crystal  functional  remark  surface energy [J/m²]
(10$\bar{1}$1)-oriented hexagonal NiSe surface  DFT (r2SCAN)  may be polar  0.8